Calculated properties

Q: What does r2SCAN+rVV10 on r2SCAN geometries give for an extra Ti atom in organosilicate glass (SiCOH) with two methyl groups to three Si (Fermi level at mid-gap) (remark: not checked against measurements; the glass is a bond-switching model; a higher charge may be more stable)?
A: The most stable charge state is 1 e.

Task: estimate the r²SCAN result for the B_Al-Nᵢ complex in wurtzite AlN (charge +3, Cs symmetry, local vibrational mode: the highest of 5, shared by the defect's N and B) (remark: the structure may be metastable in r2SCAN).
Answer: isotope shift of the harmonic wavenumber (¹⁵N in place of ¹⁴N at the defect's N) -28.0 cm-1, isotope shift of the harmonic wavenumber (¹⁰B in place of ¹¹B at the defect's B) 9.6 cm-1 and isotope shift of the harmonic wavenumber (¹⁵N in place of ¹⁴N at an N 1.30 Å from the defect's N) -9.8 cm-1

Task: estimate the DD-PBE0 on HSE06 geometries result for W on Hf's site next to a vacancy of Hf in HfZrO4 (Pc) (polar orthorhombic phase, Hf and Zr in alternate (001) planes, charge -3, spin 1/2, about C1 symmetry, nucleus: Zr with 7 O at 2.04 to 2.27 Å, 3.49 Å from the atom with the most spin) (remark: hardly checked against measurements for such a metal; the isotropic part lacks core polarization).
Answer: axial ⁹¹Zr hyperfine coupling b (A∥ = a + 2b) 0.30 MHz

Q: What does PBEsol on rescaled r2SCAN geometries give for a freestanding 1.17 nm (001) film of tetragonal TaAs (I4₁md) (8 atomic layers, unlike faces with the top one Ta-terminated, with 8.4 N atoms/nm² adsorbed in an ordered layer on the top face)?
A: The density of states at the Fermi level (per atom of the conductor) is 0.439 states/(eV atom).

Task: estimate the TASK on r2SCAN geometries result for As-doped CdTe (F-43m, 2.3×10²⁰ cm⁻³, 1.56% of Te sites substituted) (periodic array of neutral dopants, at the undoped r2SCAN+rVV10 lattice, no spin-orbit coupling) (remark: not checked against measurements).
Answer: number of free holes per dopant 1

Task: estimate the HSE result for W on Ga's site with added H near the interface of amorphous Al2O3 on β-Ga2O3(-201) (7.0 Å into the β-Ga2O3 from interface 1) (remark: one site in one model; the passivant doesn't stay bonded at the defect; not checked against measurements).
Answer: binding energy (positive if bound) relative to a free H atom (charge +3 before and after) 2.61 eV and binding energy (positive if bound) relative to a free H atom (Fermi level at mid-gap of β-Ga2O3) 2.40 eV

Task: estimate the r²SCAN result for an In atom (bonded to 5 O; to 6 O without the defect; 2.62 Å from the defect) at interstitial H (charge +1; as a hydroxyl; nearest metals In at 2.6 Å, In at 2.6 Å, In at 2.6 Å, In at 2.8 Å and In at 3.2 Å) in amorphous In-Ga-O with In:Ga = 3:1 (remark: not checked against measurements; a learned potential made the glass; includes a lasting rearrangement of the glass; without the cell's charged background, about 0.2 eV higher per unit of positive charge; with the core hole its sign may differ).
Answer: initial-state In 1s binding-energy shift (relative to its element's mean in the defect-free film) 0.21 eV and initial-state In 1s binding-energy shift (relative to the same atom without the defect) 0.29 eV

Q: What does r²SCAN give for an O atom (neighbours Ga at 1.89 Å (which has 5 O), Ga at 1.90 Å (4 O), Zn at 2.02 Å (4 O), Zn at 2.09 Å (4 O); 3.89 Å from the defect) at an O vacancy (charge +2; the missing O was bonded to 2 Ga and 2 Zn; nearest metals Ga at 2.1 Å, Ga at 2.3 Å, Zn at 2.4 Å, Zn at 2.7 Å and Ga at 3.6 Å) in amorphous Ga-Zn oxide (Ga:Zn = 2:1) (remark: not checked against measurements; a learned potential made the glass; without the cell's charged background, about 0.2 eV higher per unit of positive charge; with the core hole its sign may differ)?
A: The initial-state O 1s binding-energy shift (relative to its element's mean in the defect-free film) is 0.15 eV and the initial-state O 1s binding-energy shift (relative to the same atom without the defect) is 1.26 eV.